DFT results

formula; system; functional; remark; result
interstitial O in amorphous InGaZnO4 (cooled at 270 K/ps); at a site where it rests at charge 0 as a peroxide ion, with O bonded to Zn at 1.94 Å, Zn at 1.98 Å, and O bonded to Zn at 1.93 Å, In at 2.15 Å; HSE06 (relaxed in HSE06); "a learned potential made the glass; not checked against measurements, and a related check on crystals missed; the RPA puts such levels lower in energy; one site in one model; includes a lasting rearrangement of the glass"; transition level below conduction band (0/-2) 0.87 eV
interstitial O in amorphous In-Ga oxide (In:Ga = 3:1); at a site where it rests at charge 0 as a peroxide ion, with O bonded to In at 2.18 Å, In at 2.20 Å, In at 2.37 Å, and O bonded to Ga at 2.14 Å, In at 2.19 Å; HSE06 (relaxed in HSE06); "a learned potential made the glass; not checked against measurements, and a related check on crystals missed; the RPA puts such levels lower in energy; one site in one model"; transition level below conduction band (0/-2) 0.53 eV
N on O's site in amorphous In-Zn oxide (In:Zn = 5:1); at an O site originally bonded to In at 2.05 Å, In at 2.09 Å, In at 2.09 Å; r2SCAN; "a learned potential made the glass; not checked against measurements, and a related check on crystals missed; a single hole may be bound too weakly; one site in one model; may include the glass's own relaxation; includes a lasting rearrangement of the glass"; "transition level below conduction band (0/-1) 0.50 eV; transition level above valence band (0/-1) 0.24 eV"
oxygen interstitial defect in a-In-Ga-O, In/Ga = 2/1; where the defect of charge 0 is a peroxide species, first O coordinated to Ga at 1.92 Å and In at 2.18 Å, second to In at 2.15 and 2.26 Å; DD-PBE0; "a learned potential made the glass; not checked against measurements, and a related check on crystals missed; a single hole may be bound too weakly; one site in one model"; "transition level below conduction band (0/-1) 0.67 eV; transition level below conduction band (-1/-2) 1.61 eV; transition level above valence band (0/-1) 2.55 eV; transition level above valence band (-1/-2) 1.61 eV"
hydrogen interstitial defect in a-In-W-O, In/W = 14/1; simulation cell of 156 atoms, sample ID 3; HISS; "a learned potential made the glass; not checked against measurements"; "transition level below conduction band (+1/-1, between each charge's most stable site, counting only the hydride at -1) -0.88 eV; transition level below conduction band (+1/-1, between each charge's most stable site) -0.76 eV"
V_O defect in amorphous In-Ga-Zn oxide, In/Ga/Zn = 4/1/1; mean value for 6 oxygen sites, each 4-fold coordinated by indium; HSE06; "a learned potential made the glass; not checked against measurements; the RPA puts such levels lower in energy; some of its traps are shallow in r2SCAN, and may ionise in a larger cell; leaves out sites that trap nothing; at some sites another trap is over 1 eV lower"; transition level below conduction band (+2/0, after any downhill hop at each charge) -0.59 eV
an O vacancy in amorphous In-Mg oxide (In:Mg = 5:1); mean over sites; HSE06; "a learned potential made the glass; not checked against measurements; the RPA puts such levels lower in energy; leaves out sites that trap nothing, so probably too deep for the whole film; some of its traps are shallow in r2SCAN, and may ionise in a larger cell"; "transition level below conduction band (+2/0) -0.57 eV; transition level below conduction band (+2/0, after any downhill hop at each charge) -0.75 eV; transition level below conduction band (+2/0, with both charges kept at one site) -0.30 eV"
interstitial H in amorphous In-Si-Zn oxide (In:Si:Zn = 3:1:2); mean over sites; DD-PBE0; "a learned potential made the glass; not checked against measurements"; transition level below conduction band (+1/-1, counting only the hydride at -1) -0.38 eV
F on O's site in amorphous In-Zn oxide (In:Zn = 1:1); at an O site originally bonded to Zn at 1.87 Å, Zn at 1.95 Å, In at 2.03 Å; DD-PBE0; "a learned potential made the glass; not checked against measurements; one site in one model; one of its charges may have a lower form"; transition level below conduction band (+1/-1) -0.19 eV
V_O defect in amorphous In-W-Zn oxide, In/W/Zn = 3/1/2; mean value for 4 oxygen sites, each 2-fold coordinated by indium; HSE06; "a learned potential made the glass; not checked against measurements; the RPA puts such levels lower in energy; single trapped electrons weren't searched, and may be lower in hybrids; some of its traps are shallow in r2SCAN, and may ionise in a larger cell; at some sites another trap is over 1 eV lower"; "transition level below conduction band (+2/0) 0.19 eV; transition level below conduction band (+2/0, after any downhill hop at each charge) 0.21 eV"
O vacancy occupied by a single H atom in amorphous In-Sn-Zn-O (In:Sn:Zn = 1:1:1); averaged across sites; DD-PBE0; "a learned potential made the glass; not checked against measurements; some of its traps are shallow in r2SCAN, and may ionise in a larger cell; at some sites another trap is over 1 eV lower"; "transition level below conduction band (+1/-1) -0.58 eV; transition level below conduction band (+1/-1, after any downhill hop at each charge) -0.74 eV"
oxygen interstitial defect in a-Ga-Zn-O, Ga/Zn = 2/1; averaged across sites; HSE06; "a learned potential made the glass; not checked against measurements, and a related check on crystals missed; the RPA puts such levels lower in energy"; transition level below conduction band (0/-2) 1.63 eV
interstitial H in amorphous In-Si oxide (In:Si = 5:1); mean over samples; HISS; "a learned potential made the glass; not checked against measurements; some of its traps are shallow in r2SCAN, and may ionise in a larger cell"; transition level below conduction band (+1/-1, between each charge's most stable site) -0.29 eV
amorphous Ga2O3 with one O atom replaced by F; at the oxygen site whose three bonds to gallium measured 1.84, 1.84 and 1.91 Å before defect formation; HSE06 (relaxed in HSE06); "a learned potential made the glass; not checked against measurements; one site in one model; one of its charges may have a lower form; may include the glass's own relaxation; the ion has left its site, so it's more like an interstitial near a neutral vacancy; includes a lasting rearrangement of the glass"; transition level below conduction band (+1/-1) 0.06 eV
oxygen interstitial defect in a-In-Zn-O, In/Zn = 1/2; at a site where it rests at charge 0 as a peroxide ion, with O bonded to Zn at 1.97 Å, Zn at 2.08 Å, and O bonded to In at 2.13 Å, In at 2.23 Å, Zn at 2.42 Å; HSE06 (relaxed in HSE06); "a learned potential made the glass; not checked against measurements, and a related check on crystals missed; the RPA puts such levels lower in energy; one site in one model; includes a lasting rearrangement of the glass"; transition level below conduction band (0/-2) 0.61 eV
F on O's site in amorphous In-Ga-Zn oxide (In:Ga:Zn = 2:3:1); at an O site originally bonded to Ga at 1.86 Å, Zn at 2.05 Å, In at 2.10 Å, In at 2.30 Å; DD-PBE0; "a learned potential made the glass; not checked against measurements; one site in one model; one of its charges may have a lower form"; transition level below conduction band (+1/-1) -0.84 eV
substitutional F on the O site in amorphous Ga-Zn-O (Ga:Zn = 5:1); at the oxygen site whose three bonds to gallium measured 1.85, 1.86 and 1.96 Å before defect formation; DD-PBE0; "a learned potential made the glass; not checked against measurements; one site in one model; one of its charges may have a lower form; may include the glass's own relaxation; includes a lasting rearrangement of the glass"; transition level below conduction band (+1/-1) 0.19 eV
oxygen interstitial in a-In2O3; where, in charge state 0, a peroxide bond joins an O with 2.16 and 2.22 Å bonds to In and an O with 2.11, 2.33 and 2.53 Å bonds to In; HISS; "a learned potential made the glass; not checked against measurements, and a related check on crystals missed; one site in one model"; "transition level below conduction band (0/-2) 1.11 eV; transition level above valence band (0/-2) 1.81 eV"
1T-HfS2; Cl substitutional on S; HSE06; "a less sure level; may be too deep; this method missed its lab check"; transition level below conduction band (+1/0) 0.14 eV
Hf_B in free-standing monolayer h-BN; -; dielectric-dependent range-separated hybrid r²SCAN; "the conduction band edge is a weakly bound state; such values missed their lab check"; transition level below conduction band (+1/0) 4.66 eV